DFT results

Formula  Space group  Method  Result
HfPdCuIn (111) surface  F4̄3m  r2SCAN  specific surface energy 1.67 J/m^2
MgSO4  Pnma  HSE06  calculated direct gap Eg^dir 7.89 eV
Cu₂Ni₃Se₈  R3̄m  r²SCAN+rVV10  shear modulus of elasticity 11 GPa; elastic modulus 32 GPa
NaGdSe2  R-3m  r2SCAN  incompressibility 41 GPa